DFT results

r2SCAN gives NaBaYWO6 (F-43m) a volume per atom of 14.3 Å3/atom.
r2SCAN+rVV10 predicts that Mg<sub>2</sub>ZnP<sub>2</sub> (P3m1) has a formation energy from the elements of -0.63 eV per atom.
r2SCAN+rVV10 predicts that Ag<sub>2</sub>CdSiS<sub>4</sub> (I-42m) has a calculated density of 4.58 g/cm^3, an energy relative to competing phases of 15 meV per atom and a cohesive energy of the solid of 3.65 eV per atom.
r2SCAN gives Pb15Zr16WO48 (P1) (remark: with spin-orbit coupling) an energy relative to competing phases of 130 meV per atom.
r2SCAN with spin-orbit coupling gives Mg<sub>3</sub>Te<sub>2</sub>Se (Cmc2<sub>1</sub>) a r2SCAN spin splitting at the valence band maximum of 0.000 meV, a linear spin-splitting coefficient at the valence band maximum (r2SCAN) of 0.14 eV Å, a proportion of Rashba-type spin texture at the VB edge calculated with r²SCAN of 65 %, a proportion of spin along one axis at the top of the valence band (r2SCAN meta-GGA) of 98 % and an overall uniaxial spin fraction at the valence band maximum in r²SCAN of 94 %.
r2SCANh predicts that In<sub>31</sub>GaN<sub>32</sub> (Pm-3m) has a calculated density of 8.55 g/cm^3 and an energy relative to competing phases of 191 meV per atom.
PBEsol predicts that HfPtZn (Cmcm) has a magnetic moment per atom of 0.00 Bohr magnetons per atom.
HSE06 predicts that Tb<sub>3</sub>GaTe<sub>2</sub> (Immm) (remark: 4f levels left out) has a calculated band gap of 0.00 eV.